Simulation summary

We ran r2SCAN meta-GGA on TiFeBe4 in P-6m2 and found that its density is 3.76 g/cm³, its energy above competing phases is 155 meV/atom, its cohesive energy is 4.24 eV/atom and its states at Fermi level is 0.12 per eV per atom.
When La2Co3Ni7 in Pmma is calculated with r2SCAN meta-GGA, the density is 8.37 g/cm³, the energy above competing phases is 41 meV/atom, the cohesive energy is 4.70 eV/atom and the states at Fermi level is 0.66 per eV per atom.
When ZrAu2Al2 in I222 is calculated with r2SCAN meta-GGA, the density is 9.83 g/cm³, the energy above competing phases is 121 meV/atom, the cohesive energy is 4.42 eV/atom and the states at Fermi level is 0.43 per eV per atom.
We ran r2SCAN meta-GGA on BiOF in I-4 and found that its density is 8.36 g/cm³ and its cohesive energy is 3.85 eV/atom. Experimentally, BiOF (E0_1 type, P4/nmm) has a density of 9.1 g/cm³.
We ran r²SCAN+rVV10 on Ta2SbO7 in P2_1 and found that its density is 8.12 g/cm³, its energy above competing phases is 7 meV/atom and its cohesive energy is 6.60 eV/atom.
When In3N in P-3m1 is calculated with r2SCAN meta-GGA, the density is 6.77 g/cm³, the energy above competing phases is 117 meV/atom, the cohesive energy is 2.93 eV/atom and the states at Fermi level is 0.25 per eV per atom.
We ran r2SCAN meta-GGA on Cr2Cu5Ga3 in P2_1/m and found that its density is 8.19 g/cm³ and its energy above competing phases is 30 meV/atom.
When Mg(CF4)3(PF6)2 in P1 is calculated with r²SCAN+rVV10, the density is 2.41 g/cm³, the energy above competing phases is 48 meV/atom and the cohesive energy is 4.27 eV/atom.
When CuSn2O3 in P2_1 (spin polarisation off) is calculated with r²SCAN+rVV10, the density is 7.25 g/cm³, the cohesive energy is 4.67 eV/atom and the states at Fermi level is 0.071 per eV per atom.
We ran r2SCAN meta-GGA on Ni3Fe5AlCr3O15N in Cm and found that its density is 5.26 g/cm³ and its cohesive energy is 5.35 eV/atom.
When Li2GeIrO6 in Pnn2 is calculated with r2SCAN meta-GGA, the density is 6.34 g/cm³ and the cohesive energy is 4.64 eV/atom.
We ran DFT (PBEsol) on Co8Sn in I4/mmm and found that its density is 9.64 g/cm³, its energy above competing phases is 67 meV/atom and its states at Fermi level is 1.02 per eV per atom.
We ran r2SCAN meta-GGA on HfMn2C2 in P-1 and found that its density is 9.18 g/cm³, its energy above competing phases is 69 meV/atom, its cohesive energy is 6.02 eV/atom and its states at Fermi level is 0.35 per eV per atom.
When Y2BeSi2 in Amm2 is calculated with r2SCAN meta-GGA, the density is 4.19 g/cm³, the cohesive energy is 5.04 eV/atom and the states at Fermi level is 0.308 per eV per atom.
When Ti6MnGe in P21/m is calculated with r2SCAN meta-GGA, the density is 5.28 g/cm³, the energy above competing phases is 43 meV/atom, the cohesive energy is 4.64 eV/atom and the states at Fermi level is 0.78 per eV per atom.
When LaMnGa3 in Pm-3m is calculated with SCAN, the density is 6.66 g/cm³ and the states at Fermi level is 0.30 per eV per atom.
We ran r2SCAN meta-GGA on FeIn4Si5 in P3m1 and found that its density is 5.16 g/cm³.
When TlPd2TiO5 in P4mm is calculated with r2SCAN meta-GGA, the density is 7.25 g/cm³, the energy above competing phases is 313 meV/atom, the cohesive energy is 4.53 eV/atom and the states at Fermi level is 0.37 per eV per atom.
When LiY2TaS6 in P2_1/c (spin polarisation off) is calculated with r²SCAN+rVV10, the density is 4.66 g/cm³ and the cohesive energy is 5.55 eV/atom.
When HfRu3 in Pm-3m is calculated with r2SCAN meta-GGA, the density is 13.25 g/cm³, the energy above competing phases is 235 meV/atom, the cohesive energy is 6.51 eV/atom and the states at Fermi level is 0.99 per eV per atom.
We ran DFT (PBEsol) on Ca3CuNi2N3 in Cccm and found that its density is 4.36 g/cm³, its energy above competing phases is 21 meV/atom and its states at Fermi level is 0.18 per eV per atom.
When Fe2PdAg in P4/nmm is calculated with r2SCAN meta-GGA, the density is 9.62 g/cm³, the energy above competing phases is 0 meV/atom and the states at Fermi level is 0.52 per eV per atom.
When Mn4IrAl in Amm2 is calculated with r2SCAN meta-GGA, the density is 8.68 g/cm³, the energy above competing phases is 37 meV/atom, the cohesive energy is 4.29 eV/atom and the states at Fermi level is 0.50 per eV per atom.
We ran r2SCAN meta-GGA on Sn5Si in P1 and found that its density is 5.26 g/cm³, its energy above competing phases is 44 meV/atom, its cohesive energy is 3.45 eV/atom and its states at Fermi level is 0.01 per eV per atom.
When YGaO2 in Pmmn is calculated with r2SCAN meta-GGA, the density is 4.46 g/cm³, the energy above competing phases is 170 meV/atom, the cohesive energy is 5.87 eV/atom and the states at Fermi level is 0.09 per eV per atom.
When Mo3SiC2 in P6_3/mmc is calculated with r2SCAN meta-GGA, the density is 7.92 g/cm³, the energy above competing phases is 244 meV/atom, the cohesive energy is 6.14 eV/atom and the states at Fermi level is 0.50 per eV per atom.
When WBi in P3m1 is calculated with r²SCAN+rVV10, the density is 12.70 g/cm³, the energy above competing phases is 50 meV/atom, the cohesive energy is 5.42 eV/atom and the states at Fermi level is 0.27 per eV per atom.
We ran r2SCAN meta-GGA on Sc2Ir2B in Pmmm and found that its density is 10.29 g/cm³, its energy above competing phases is 250 meV/atom, its cohesive energy is 6.47 eV/atom and its states at Fermi level is 0.45 per eV per atom.
When VCoB in Pnma is calculated with r2SCAN meta-GGA, the density is 7.16 g/cm³, the energy above competing phases is 103 meV/atom, the cohesive energy is 5.70 eV/atom and the states at Fermi level is 0.76 per eV per atom.
When Na4LiF5 in P3m1 is calculated with r²SCAN+U, the density is 2.69 g/cm³.
We ran r²SCAN+rVV10 on Te2S3 in P1 and found that its density is 3.92 g/cm³, its energy above competing phases is 24 meV/atom and its cohesive energy is 2.82 eV/atom.
We ran r2SCAN meta-GGA on LuScFe8B2 in P6/mmm and found that its density is 7.57 g/cm³, its energy above competing phases is 83 meV/atom, its cohesive energy is 5.01 eV/atom and its states at Fermi level is 0.39 per eV per atom.